{"formula": "the aqueous equilibrium [TaO(OH)3(H2O)2] + C4H6O6 ⇌ [Ta(C4H4O6)(OH)3(H2O)] + 2 H2O", "case": "ligand, in any protonation state: L-tartrate", "xc": "r2SCAN-D4/SMD//B3LYP-D4 with no outer waters", "remark": "not checked against measurements, and ωB97M-V/SMD's mean absolute error on binding constants is 8.1 log units", "log10(K_eq) at T = 25 °C": 12.5}